First-principles data

1. Au (No. 166), (0001) facet, slab thickness = 14.3 Å: rev-vdW-DF2 (remark: doubtful: it includes the strain energy of another functional's geometry) surface energy 1.08 J m-2 [expt.: Au (Fm-3m): mean surface energy = 1.35 J/m²]
2. Ga$_2$Cu$_2$ZrY (No. 187), (11$\bar{2}$0) facet, slab thickness = 8.5 Å: PET-OMat-S (machine-learned potential) surface energy 1.51 J m-2
3. SnGe$_8$C (No. 160), (11$\bar{2}$0) facet, slab thickness = 3.9 Å: HSE (remark: doubtful: it includes the strain energy of another functional's geometry) surface energy 0.59 J m-2
4. CuAg$_9$ (No. 83), (110) facet, slab thickness = 4.5 Å: LDA (remark: doubtful: it includes the strain energy of another functional's geometry) surface energy 1.61 J m-2
5. IrTi$_3$ (No. 71), (010) facet, slab thickness = 8.8 Å: r2SCAN+SOC (remark: doubtful: it includes the strain energy of another functional's geometry) surface energy 2.21 J m-2
6. PdY$_2$Ge (No. 38), (110) facet, slab thickness = 11.5 Å: GGA-PBEsol surface energy 1.18 J m-2
7. YRu4P2 (P42/mnm), (001) surface, 3.7 Å film: PET-MAD-S 1.6 (machine-learned potential) surface energy 2.20 J m-2
8. IrBaAs$_2$ (No. 63), (001) facet, slab thickness = 4.5 Å: r²SCAN surface energy 0.57 J m-2
9. GaCu$_3$Ca$_2$ (No. 194), (10$\bar{1}$0) facet, slab thickness = 13.8 Å: r²SCAN surface energy 0.77 J m-2
10. AlCu$_2$Ba (No. 59), (010) facet, slab thickness = 10.4 Å: HSE (remark: doubtful: it includes the strain energy of another functional's geometry) surface energy 0.80 J m-2
11. Al$_3$NiRh$_2$Zr$_2$Hf (No. 38), (010) facet, slab thickness = 18.2 Å: GGA-PBEsol surface energy 2.24 J m-2
12. SrV2O6 (C2/c), (001) surface, 11.2 Å film: r²SCAN surface energy 0.45 J m-2
13. Ga$_2$Mo$_2$Ti (No. 127), (100) facet, slab thickness = 10.0 Å: r²SCAN surface energy 2.76 J m-2
14. YZr2Zn (P4mm), (110) surface, 4.6 Å film: PET-OMat-S (machine-learned potential) surface energy 1.05 J m-2
15. ZrLiCsF$_6$ (No. 149), (11$\bar{2}$0) facet, slab thickness = 5.5 Å: r²SCAN surface energy 0.22 J m-2
16. BiIrSe (No. 14), (010) facet, slab thickness = 9.5 Å: BEEF-vdW (remark: doubtful: it includes the strain energy of another functional's geometry) surface energy 0.90 J m-2
17. Au3Cu (I4/mmm), (100) surface, 9.9 Å film: HSE (remark: doubtful: it includes the strain energy of another functional's geometry) surface energy 1.05 J m-2
18. ZrMnPt2 (I4/mmm), (100) surface, 10.0 Å film: mBEEF (remark: doubtful: it includes the strain energy of another functional's geometry) surface energy 1.77 J m-2
19. Bi$_2$Mg (No. 12), (001) facet, slab thickness = 8.6 Å: r²SCAN surface energy 0.25 J m-2
20. SrLi$_4$As$_2$ (No. 166), (11$\bar{2}$0) facet, slab thickness = 6.6 Å: PET-OMAD-S+D3(BJ) (machine-learned potential) surface energy 1.23 J m-2
21. Y2AuAg3 (P4mm), (110) surface, 7.8 Å film: r²SCAN surface energy 1.03 J m-2
22. Al$_2$ZnCu$_3$ (No. 74), (001) facet, slab thickness = 12.5 Å: HSE (remark: doubtful: it includes the strain energy of another functional's geometry) surface energy 1.00 J m-2
23. Ge2Sb2SeTe4 (Cm), (010) surface, 8.9 Å film: PET-OMat-S (machine-learned potential) surface energy 0.14 J m-2
24. Sn$_4$Co (No. 142), (001) facet, slab thickness = 5.8 Å: HSE (remark: doubtful: it includes the strain energy of another functional's geometry) surface energy 0.59 J m-2